First-principles data

At the r²SCAN+rVV10 level, K2AgZnF6 in I4/m shows a magnetization M of 0.00 Bohr magnetons per atom.

According to r²SCAN, Fe2ZnGaAl4 in Pnnm (remark: the magnetic order is undecided) has a magnetization M of 0.00 Bohr magnetons per atom.

According to r²SCAN, Pd$_{4}$NiKAs$_{3}$ in Cmcm, No. 63 has a magnetization M of 0.00 Bohr magnetons per atom.

According to r²SCAN+rVV10, CsBaCO$_{3}$F in P$\bar{6}$m2, No. 187 has a magnetization M of 0.00 Bohr magnetons per atom.

According to r²SCAN, CuTlO$_{2}$ in R$\bar{3}$m, No. 166 has a magnetization M of 0.00 Bohr magnetons per atom.

At the PBE level, IrNb$_{3}$B$_{4}$ in Pmmm, No. 47 shows a magnetization M of 0.00 Bohr magnetons per atom.

According to r²SCAN, PdGd$_{4}$Sb$_{4}$ in R3m, No. 160 (remark: the magnetic order is undecided) has a magnetization M of 0.00 Bohr magnetons per atom.

At the r²SCANh level, marcasite LiO$_{2}$ shows a magnetization M of 0.00 Bohr magnetons per atom.

According to r²SCAN+U, Sn$_{2}$FeMgO$_{6}$ in P1, No. 1 has a magnetization M of 0.00 Bohr magnetons per atom.

According to r²SCAN, Ir$_{2}$HfTh in P2$_{1}$/m, No. 11 has a magnetization M of 0.00 Bohr magnetons per atom.

At the r²SCAN level, Mn$_{3}$LiSe$_{4}$ in I$\bar{4}$2m, No. 121 shows a magnetization M of 0.00 Bohr magnetons per atom.

According to r²SCAN, NiFe$_{3}$YB in P6/mmm, No. 191 has a magnetization M of 0.00 Bohr magnetons per atom.

At the r²SCAN+rVV10 level, Pt4Se3S in P-42m shows a magnetization M of 0.00 Bohr magnetons per atom.

According to r²SCAN, MnNi2Be2 in P4/mmm (remark: the magnetic order is undecided) has a magnetization M of 0.00 Bohr magnetons per atom.

At the r²SCAN+U level, RbScO2 in R-3m shows a magnetization M of 0.00 Bohr magnetons per atom.

At the r²SCAN level, Be$_{3}$P$_{2}$ in P$\bar{3}$m1, No. 164 shows a magnetization M of 0.00 Bohr magnetons per atom.

At the PBE level, VHf$_{2}$NaF$_{11}$ in C2/m, No. 12 shows a magnetization M of 0.00 Bohr magnetons per atom.

According to r²SCAN, ordered Zr$_{0.5}$Ti$_{0.5}$B$_{2}$ in Pbam, No. 55 has a magnetization M of 0.00 Bohr magnetons per atom.

At the PBE level, CsCl-type MgHo (remark: 4f moments left out) shows a magnetization M of 0.00 Bohr magnetons per atom.

At the r²SCAN+D4 level, SOCl$_{4}$ in Cm, No. 8 shows a magnetization M of 0.00 Bohr magnetons per atom.

According to optB86b-vdW, Hg2PtI6 in P-1 has a magnetization M of 0.00 Bohr magnetons per atom.

According to r²SCAN, Co$_{2}$LaNaO$_{6}$ in I222, No. 23 has a magnetization M of 0.53 Bohr magnetons per atom.

At the r²SCAN level, Pt$_{5}$KSi$_{3}$ in Cmcm, No. 63 shows a magnetization M of 0.00 Bohr magnetons per atom.

At the r²SCAN+rVV10 level, CuCoSc2O6 in R3 shows a magnetization M of 0.20 Bohr magnetons per atom.